First-principles data

crystal & system & method & defect formation energy [eV] \\
\hline
tetragonal yttrium pyrogermanate & neutral vacant O site, Wyckoff position 4a at (0.2, 0.2, 0), O-rich limit & r²SCAN & 3.81 \\